Calculated properties

Pt5GaAs [#123] | AM05+SOC | density of states within about 0.2 eV of the Fermi energy: 0.183 states/eV per atom
MnGa2Al6 [#189], +2% uniaxial strain parallel to [0001] | r²SCAN+rVV10 (remark: doubtful) | density of states within about 0.2 eV of the Fermi energy: 0.335 states/eV per atom